Calculated properties

La3Ru3Al (space group Cmcm) was studied in r2SCAN, where its lightness in the CIE L*a*b* color space equals 81, its redness (a*) equals 0.00, its b* value equals 0.00 and its CIELAB chroma C* equals 0.00.
TiTaC (space group P3m1) was studied in r2SCAN, where its lightness in the CIE L*a*b* color space equals 75, its redness (a*) equals 0.00, its b* value equals 3 and its CIELAB chroma C* equals 3.
Ir3Si2 (space group P-3m1) was studied in r2SCAN, where its lightness in the CIE L*a*b* color space equals 73, its redness (a*) equals -2, its b* value equals -1 and its CIELAB chroma C* equals 2.
ordered Sr2Cd0.5Zn0.5 (space group P4/mmm) was studied in r2SCAN, where its lightness in the CIE L*a*b* color space equals 87, its redness (a*) equals -5, its b* value equals 25 and its CIELAB chroma C* equals 25.